First-principles data

- am-Ga2O3, Ga atom (neighbours O at 1.86, 1.87, 1.88 and 1.88 Å; nearest metal Ga at 3.18 Å; 4.46 Å from the defect) at an O vacancy (charge +1; the missing O was bonded to 3 Ga; nearest metals Ga at 1.7 Å, Ga at 2.0 Å, Ga at 2.8 Å, Ga at 3.1 Å and Ga at 3.4 Å): LAK on r²SCAN geometries (remark: not checked against measurements; a learned potential made the glass; it may ionize in a larger cell; the isotropic part lacks core polarization; this form is never the stable one in HSE06) a_iso for ⁶⁹Ga 116 MHz, principal value of A(⁶⁹Ga) with the smallest magnitude 114 MHz, principal ⁶⁹Ga HFCC (middle in magnitude) 114 MHz, principal value of A(⁶⁹Ga) with the largest magnitude 119 MHz